Calculated properties

Task: estimate the r2SCAN+rVV10 result for the etch step HBr(g) → Br (on 1 Hf) + H (on 1 O), with the surface's Hf-F and Hf-F formed, and O-Hf and Hf-F parted (HBr splitting its H-Br bond, starting over Hf and O) on HfO2(-111) (monoclinic, fluorinated surface, 18.3 F/nm²) (1.31 nm² surface cell) (remark: the saddle covers only a later part of the step; the surface is metastable, as it has a lower form).
Answer: Br-H separation at the saddle point (bond broken in the reaction) 1.71 angstrom and minimum possible magnitude of the TS imaginary frequency 484 1/cm